Simulation summary

Calculations on HCO* on Al-terminated θ-CuAl2(001) with r2SCAN+rVV10//rev-vdW-DF2 (remark: the same calculation in rev-vdW-DF2 missed its lab check) yield a formation energy referenced to gas-phase CH4, H2O and H2 of 0.71 eV.
Calculations on the gas-phase ion-pair formation e⁻ + RhMe(CO) → Rh(CO)⁺ + CH3⁻ + e⁻ with B2GP-PLYP-D3(BJ)//ωB97X-D3(BJ) (remark: not checked against measurements) yield a thermochemical onset at 0 K of 10.37 eV.
With transition-state theory with Eckart tunneling on r2SCAN-D4//ωB97X-D3(BJ), we obtain for Zn(C2H5)2 + HCl → Zn(C2H5)Cl + C2H6 (gas-phase protonolysis) (remark: the same calculation in ωB97M-V missed its lab check on rates) a common logarithm of the high-pressure limiting rate coefficient in cm³ molecule⁻¹ s⁻¹ at 100 °C of -13.6, a common logarithm of the high-pressure limiting rate coefficient in cm³ molecule⁻¹ s⁻¹ at 200 °C of -13.5, a common logarithm of the high-pressure limiting rate coefficient in cm³ molecule⁻¹ s⁻¹ at 300 °C of -13.4 and a common logarithm of the high-pressure limiting rate coefficient in cm³ molecule⁻¹ s⁻¹ at 400 °C of -13.3.
With scalar-relativistic ωB97M-V, we obtain for the Mn–I pair (neutral atoms, isolated) (pair energy minus the sum of the isolated-atom energies, lowest state found) (remark: not checked against measurements) an interaction energy at a separation of 0.3 Å of 8315.7 eV, an interaction energy at a separation of 0.35 Å of 5624.4 eV, an interaction energy at a separation of 0.4 Å of 3951.1 eV, an interaction energy at a separation of 0.45 Å of 2854.6 eV, an interaction energy at a separation of 0.5 Å of 2065.9 eV and an interaction energy at a separation of 0.6 Å of 1113.1 eV.
Calculations on the gas-phase ion-pair formation e⁻ + Zr(iPr)Cl3 → ZrCl3⁻ + iPr⁺ + e⁻ with B2GP-PLYP-D3(BJ)//ωB97X-D3(BJ) (remark: not checked against measurements; a ground state's spin is unsure; spin-contaminated) yield a thermochemical onset at 0 K of 8.78 eV.
Calculations on body-centered cubic V (monocrystalline with (110) top facet, current flow along [1-11], zero surface specularity) with r2SCAN + a Boltzmann size-effect model (remark: the mean free path is too short for Boltzmann transport to be reliable) yield a ρ_film (5 nm, 295 K) of 32.4 μΩ·cm, a ρ_film (10 nm, 295 K) of 30.9 μΩ·cm and a ρ_film (20 nm, 295 K) of 30.2 μΩ·cm.
With PBEsol + harmonic transition-state theory on rescaled RPBE geometries and vibrations, we obtain for O interstitial migration in Co (space group #194) (ferromagnetic, in the fastest direction, nearly isotropic) (remark: the same calculation in RPBE missed its lab check on diffusivities) a base-10 logarithm of the diffusivity D (m²/s) at 100 °C of -20.1, a base-10 logarithm of the diffusivity D (m²/s) at 400 °C of -14.0, a base-10 logarithm of the diffusivity D (m²/s) at 800 °C of -11.1, an activation energy for diffusion from the Arrhenius slope at 400 °C of 1.02 eV and a common logarithm of the diffusion frequency factor D₀ in m²/s at 400 °C of -6.3.
With transition-state theory on r2SCAN+rVV10, we obtain for the reaction Hf(MeCp)2Me(OMe) → Hf(MeCp)2(OMe)* + Me* (Hf(MeCp)2Me(OMe) = methoxo(methyl)bis(methylcyclopentadienyl)hafnium) at a full inhibitor layer of acetylacetone (enol) (bound by Hacac → C5H7O2* + ½ H2; 2.7 per nm²), less one molecule per cell, on bare tungsten(110) (at a gas pressure of 10 Pa, in a 1.48 nm² simulation cell) (remark: not checked against measurements; no saddle was found; the products lie above the transition state; with estimated vibrations) a log10 of the one-way (forward) rate per site in s⁻¹ at 250 °C, with no reverse reaction of 1.4.
Calculations on a Zn atom (bonded to 4 O; 3.25 Å from the defect) at an O vacancy holding one H (charge -1; as H on metal; the missing O was bonded to 3 In and 1 Zn; nearest metals In at 2.2 Å, In at 2.2 Å, Zn at 2.3 Å, In at 2.3 Å and Ga at 3.2 Å) in In-Ga-Zn oxide (amorphous, 4:2:3 metal atomic ratio) with LAK on r2SCAN geometries (remark: such values missed their lab check; a learned potential made the glass; it may ionize in a larger cell; metals trap two of the electrons, and in HSE06 such forms are almost never as stable as charge +1) yield a C_Q(⁶⁷Zn) of 27.4 MHz.
Calculations on ring fragment cyclo[C(CH2CH3)(SiH3)CHCHCHCH] adsorbed on the Si-terminated CoSi2(111) facet with r2SCAN+rVV10//rev-vdW-DF2 (remark: the same calculation in rev-vdW-DF2 missed its lab check) yield a binding energy to the surface (negative if bound) of -0.63 eV and a formation energy referenced to gas-phase CH4, SiH4 and H2 of 7.54 eV.
With LAK on r2SCAN geometries, we obtain for an O atom (bonded to 2 In and 1 Ga; 3.44 Å from the defect) at interstitial H (charge +1; as a hydroxyl; nearest metals In at 2.7 Å, In at 2.7 Å, Ga at 2.8 Å, In at 2.8 Å and In at 2.9 Å) in amorphous In-Ga oxide (In:Ga = 1:1) (remark: such values missed their lab check; a learned potential made the glass; includes a lasting rearrangement of the glass) a ¹⁷O quadrupolar coupling constant C_Q of 4.55 MHz.
With r2SCAN ΔSCF, we obtain for an O atom (neighbours Zn at 1.95 Å (which has 4 O), Zn at 2.04 Å (4 O), In at 2.05 Å (5 O), In at 2.14 Å (6 O)) in amorphous In-Ga-Zn oxide (In:Ga:Zn = 1:1:2) (defect-free, quenched sample 1) (remark: not checked against measurements; a learned potential made the glass) an O 1s core-level binding energy shift relative to the O average in the defect-free film of -0.32 eV.
With r2SCAN, we obtain for a Ga atom (bonded to 4 O; 3.53 Å from the defect) at interstitial H (charge +1; as a hydroxyl; nearest metals Zn at 2.5 Å, In at 2.7 Å, Zn at 2.7 Å, In at 2.8 Å and Zn at 2.8 Å) in In-Ga-Zn oxide (amorphous, 3:1:1 metal atomic ratio) (remark: not checked against measurements; a learned potential made the glass; without the cell's charged background, about 0.2 eV higher per unit of positive charge; with the core hole its sign may differ) an initial-state Ga 1s core-level binding energy shift relative to the Ga average in the defect-free film of 0.04 eV and a ΔE_B(Ga 1s, initial state) with respect to the same site in the defect-free cell of -0.07 eV.
With DD-r2SCAN, we obtain for the C_i defect in β-Si3N4 (spin state with total moment 1 μB for defect charge -1 and 0 μB for defect charge -2, metastable form of the defect at charge -1) (remark: such values missed their lab check) a Franck–Condon relaxation energy in charge state -1 after a vertical transition from charge state -2 of 1.52 eV, a Huang–Rhys S of the final charge state -1 after a vertical transition at the geometry of charge state -2 of 39, an effective phonon energy ħΩ in charge state -1, along the -1/-2 configuration coordinate of 35 meV, a Franck–Condon relaxation energy in charge state -2 after a vertical transition from charge state -1 of 1.38 eV, a Huang–Rhys S of the final charge state -2 after a vertical transition at the geometry of charge state -1 of 25 and an effective phonon energy ħΩ in charge state -2, along the -1/-2 configuration coordinate of 50 meV.
Calculations on the Si_Al defect in AlN (charge +1, atom: N with 1 Si at 1.78 Å and 3 Al at 1.94 to 1.95 Å, 1.8 Å from the defect) with HSE06 ΔSCF on r2SCAN geometries (remark: such values missed their lab check) yield a N 1s XPS chemical shift relative to the defect-free host of 1.24 eV.
With transition-state theory on optB88-vdW//r2SCAN+rVV10, we obtain for the reaction AlMe3 → AlMe2* + Me* (AlMe3 = trimethylaluminium) at a full inhibitor layer of bis(dimethylamino)dimethylsilane (bound by SiMe2(NMe2)2 → SiC6H17N2* + ½ H2; 1.9 per nm²) on bare Ru(0001) (1.57 nm² cell, gas at 10 Pa) (remark: not checked against measurements; from a constrained structure, not a true saddle; the inhibitors move aside, over an unknown barrier; the top may be a constrained point on the way into the layer; with estimated vibrations) a log10 k_fwd (k_fwd in s⁻¹, adsorbed reactant) at 250 °C of 4.2.